formula	case	theory	remark	result
wurtzite-type Al<sub>0.67</sub>Sc<sub>0.33</sub>N(0001) capacitor with Ti-terminated TiN(111) electrodes at zero bias	8 cation planes thick, ordered alloy with zigzag chains of the rarer cation, rock-salt TiN strained to fit the film, single domain, with Mg in place of all the outermost cations at its top interface	RPBE on r²SCAN+rVV10 geometries	not checked against measurements; the electrode is strained by up to 5.6%; an interface reacted; such voltages were far off in lab checks, mostly with the wrong sign	V<sub>built</sub>-in (top-electrode minus bottom-electrode electron barrier, zero electric displacement) 0.24 V
interstitial B near the interface of SiO2 on Si(001) (model 2)	0.6 Å into the Si from interface 1, bonded to 2 O + 1 Si at charge +1, bonded to 2 O + 1 Si at charge -1, Fermi level at the VBM of Si, against α-rhombohedral B	r2SCAN	one site in one model; includes a wider rearrangement of the stack; not converged with the cell's size; not checked against measurements	E<sub>f</sub> (q = +1) 1.14 eV; E<sub>f</sub> (q = 0) 1.25 eV; E<sub>f</sub> (q = -1) 2.16 eV
N<sub>2</sub>O* → NO* + N* on Cp-precovered Rh(111) (1.9 Cp/nm²)	surface cell area 1.57 nm²	harmonic transition-state theory on r²SCAN+rVV10//rev-vdW-DF2	the same calculation in rev-vdW-DF2 missed its lab check on clean surfaces' barriers; the slab's lower magnetic state isn't used	log₁₀ of the forward rate constant k<sub>f</sub> (s⁻¹) at 200 °C 8.7; log₁₀ of the forward rate constant k<sub>f</sub> (s⁻¹) at 300 °C 9.4; log₁₀ of the forward rate constant k<sub>f</sub> (s⁻¹) at 400 °C 10.0; base-10 logarithm of the per-site reverse rate constant in s⁻¹ at 300 °C and unit coverages -7.2; decadic logarithm of the reactive sticking coefficient at 300 °C in the absence of blocking by the layer 0.0
Ru on 1L 1T-PtSe<sub>2</sub> (one adsorbed atom)	-	r²SCAN+rVV10	may depend on the cell and k-mesh	shortest distance to an Se atom at the transition state of the lowest-barrier hop 2.41 Å; height above the topmost atom of the clean surface at the saddle point of the lowest-barrier hop 1.34 Å; Bader charge at the saddle point of the lowest-barrier hop 0.41 e; absolute value of the Hirshfeld-projected spin moment on the adatom, easiest-hop TS 2.16 Bohr magnetons
the gas-phase oxidative addition Ru(CH3)Cp(CO) + HBr → RuH(CH3)CpBr(CO)	-	ωB97X-D3(BJ)	a species has a lower, rearranged form	d(Br–H) of the broken bond in the product 2.48 Å; Mayer's bond order for the ruptured bromine-hydrogen bond in the reaction product 0.03; length of the newly formed Ru–Br bond in the product 2.50 Å; Ru–Br Mayer bond order in the product (new bond) 0.86; length of the newly formed Ru–H bond in the product 1.57 Å; Ru–H Mayer bond order in the product (new bond) 0.77
germanium (100) surface in the 2×1 reconstruction with one hydrogen atom at each end of every dimer	etch step (*Ge)2(*GeH)Ge• + Br2(g) → (*Ge)2(*GeH)GeBr + Br(g) (the dangling bond taking Br from Br2), 1.28 nm² surface cell	rev-vdW-DF2//r²SCAN+rVV10	not checked against measurements; other bonds change too; without the halogen atom's spin-orbit coupling	reaction energy ΔE<sub>r</sub> (free reactants → free products) -0.88 eV; energy of the adsorbed products relative to the separated reactants -2.20 eV
gaseous SiH3(iBu)	name: isobutylsilane	G0W0@ωB97X-D3(BJ)//ωB97X-D3(BJ)	not checked against measurements	BE of occupied level 12 (levels counted from the highest, degeneracies grouped) 22.3 eV; BE of occupied level 13 (levels counted from the highest, degeneracies grouped) 25.5 eV
zinc-blende Si<sub>0.5</sub>Ge<sub>0.5</sub>	Mn dopant on a Si site, ordered alloy, charge state +1, spin S = 1, near-Td	PBEsol on HSE06 geometries	may be spin-contaminated	sum of Ge atomic spin populations -0.96 electrons; sum of Mn atomic spin populations 3.49 electrons; sum of Si atomic spin populations -0.53 electrons